First-principles data

tetragonal NiPd2CoMn4 (I4/mmm, No. 139); GGA-PBEsol; density 8.701 g/cm³; mean distance to the nearest neighbour 2.574 Å; lattice constant a 5.907 Å; lattice constant c 6.018 Å; mean distance from Mn to its 12 nearest neighbours 2.701 Å
rhombohedral AgK2Fr3SbP (R3m, No. 160); r²SCAN; density 5.230 g/cm³; mean distance to the nearest neighbour 3.223 Å; lattice constant a 6.224 Å; lattice constant c 28.62 Å; mean distance from Sb to its nearest neighbour 2.763 Å; mean distance from P to its nearest neighbour 2.413 Å
Fe2Co5Ni4Pd (C2/m); GGA-PBEsol; density 9.454 g/cm³; mean distance to the nearest neighbour 2.422 Å; lattice constant a 10.49 Å; lattice constant b 3.547 Å; lattice constant c 7.860 Å; β of the conventional cell 116.1 °
tetragonal ordered Ir3Sn0.75Ge0.25 (P-42m, No. 111); r²SCAN; density 18.45 g/cm³; mean distance to the nearest neighbour 2.598 Å; lattice constant a 5.390 Å; lattice constant c 8.477 Å; mean distance from Ge to its 8 nearest neighbours 2.598 Å; mean distance from Sn to its 8 nearest neighbours 2.660 Å
Mg2CdZnO4 (Cmmm); GGA-PBEsol; density 5.733 g/cm³; mean distance to the nearest neighbour 2.151 Å; lattice constant a 6.206 Å; lattice constant b 8.781 Å; lattice constant c 3.087 Å; mean distance from Cd to its 6 nearest neighbours 2.271 Å
Ti4Zr2Co5Rh (I4/mmm); GGA-PBEsol; density 7.717 g/cm³; mean distance to the nearest neighbour 2.530 Å; lattice constant a 4.156 Å; lattice constant c 19.23 Å; mean distance from Co to its 4 nearest neighbours 2.474 Å; mean distance from Rh to its 4 nearest neighbours 2.613 Å
monoclinic YLa7O12 (Pm, No. 6); HSE; density 6.746 g/cm³; mean distance to the nearest neighbour 2.381 Å; lattice constant a 6.248 Å; lattice constant b 3.555 Å; lattice constant c 13.89 Å; β of the conventional cell 90.85 °
monoclinic Co2Cu2Lu2AsP3 (C2, No. 5); r²SCAN; density 8.905 g/cm³; mean distance to the nearest neighbour 2.393 Å; lattice constant a 5.417 Å; lattice constant b 9.604 Å; lattice constant c 5.468 Å; β of the conventional cell 90.51 °
tetragonal ZnMgCa2N (P4/mmm, No. 123); r²SCAN; density 2.991 g/cm³; mean distance to the nearest neighbour 2.474 Å; lattice constant a 4.927 Å; lattice constant c 4.204 Å; mean distance from Ca to its 2 nearest neighbours 2.464 Å; mean distance from Mg to its 2 nearest neighbours 2.102 Å
monoclinic Y5Ge4 (C2/m, No. 12); r²SCAN; density 5.694 g/cm³; mean distance to the nearest neighbour 2.832 Å; lattice constant a 10.85 Å; lattice constant b 4.310 Å; lattice constant c 9.882 Å; β of the conventional cell 111.9 °
La3YLu4O12 (Pm); GGA-PBEsol; density 8.210 g/cm³; mean distance to the nearest neighbour 2.218 Å; lattice constant a 5.726 Å; lattice constant b 8.298 Å; lattice constant c 5.949 Å; β of the conventional cell 90.08 °
monoclinic Pb3Sn5Se8 (Cm, No. 8); rev-vdW-DF2; density 6.889 g/cm³; mean distance to the nearest neighbour 2.797 Å; lattice constant a 8.826 Å; lattice constant b 8.548 Å; lattice constant c 12.59 Å; β of the conventional cell 110.3 °
orthorhombic Ba4SO3 (Cmce, No. 64); HSE; density 5.491 g/cm³; mean distance to the nearest neighbour 2.671 Å; lattice constant a 8.163 Å; lattice constant b 13.29 Å; lattice constant c 7.020 Å; mean distance from O to its 6 nearest neighbours 2.848 Å
orthorhombic Pb3SrSb2O (Imm2, No. 44); r²SCAN; density 7.936 g/cm³; mean distance to the nearest neighbour 2.728 Å; lattice constant a 4.790 Å; lattice constant b 4.930 Å; lattice constant c 17.17 Å; mean distance from Sr to its nearest neighbour 2.430 Å
monoclinic Sr2SO5 (C2, No. 5); r²SCAN; density 3.849 g/cm³; mean distance to the nearest neighbour 1.790 Å; lattice constant a 6.396 Å; lattice constant b 6.392 Å; lattice constant c 6.065 Å; β of the conventional cell 90.58 °
tetragonal Ni6PdAgLa4As8 (I-42m, No. 121); r²SCAN; density 8.006 g/cm³; mean distance to the nearest neighbour 2.584 Å; lattice constant a 6.107 Å; lattice constant c 19.15 Å; mean distance from Pd to its 4 nearest neighbours 2.520 Å; mean distance from Ag to its 4 nearest neighbours 2.578 Å
Ca2CdCuO4 (Cmmm); r²SCAN; density 5.114 g/cm³; mean distance to the nearest neighbour 2.105 Å; mean distance from Cu to its 4 nearest neighbours 1.955 Å; mean distance from Cd to its 4 nearest neighbours 2.121 Å
monoclinic Ga3AlNPAs2 (Cm, No. 8); r²SCAN; density 4.790 g/cm³; mean distance to the nearest neighbour 2.144 Å; lattice constant a 7.523 Å; lattice constant b 7.532 Å; lattice constant c 6.471 Å; β of the conventional cell 125.4 °
monoclinic NbTaAlLaO8 (P2, No. 3); HSE; density 6.513 g/cm³; mean distance to the nearest neighbour 1.930 Å; lattice constant a 4.936 Å; lattice constant b 5.714 Å; lattice constant c 5.136 Å; β of the conventional cell 92.24 °
monoclinic In7TlTe4 (Cm, No. 8); GGA-PBEsol; density 6.827 g/cm³; mean distance to the nearest neighbour 3.094 Å; lattice constant a 23.80 Å; lattice constant b 4.336 Å; lattice constant c 7.549 Å; β of the conventional cell 108.5 °
orthorhombic Ni3WMo2P3 (Amm2, No. 38); r²SCAN; density 9.802 g/cm³; mean distance to the nearest neighbour 2.291 Å; lattice constant a 3.744 Å; lattice constant b 10.02 Å; lattice constant c 5.822 Å; mean distance from W to its 15 nearest neighbours 2.758 Å
rhombohedral ordered Ta0.5Nb0.5 (R-3m, No. 166); r²SCAN; density 12.28 g/cm³; mean distance to the nearest neighbour 2.834 Å; lattice constant a 5.342 Å; lattice constant c 13.49 Å; mean distance from Nb to its 6 nearest neighbours 2.690 Å; mean distance from Ta to its 6 nearest neighbours 3.008 Å
tetragonal Al2InTlPo4 (I422, No. 97); GGA-PBEsol; density 8.062 g/cm³; mean distance to the nearest neighbour 2.923 Å; lattice constant a 8.517 Å; lattice constant c 6.866 Å; mean distance from Tl to its 10 nearest neighbours 3.543 Å; mean distance from In to its 10 nearest neighbours 3.543 Å
triclinic Sn5GaPt4Y4 (P1, No. 1); r²SCAN; density 9.782 g/cm³; mean distance to the nearest neighbour 2.782 Å; lattice constant a 5.727 Å; lattice constant b 7.504 Å; lattice constant c 8.344 Å; mean distance from Ga to its 6 nearest neighbours 2.826 Å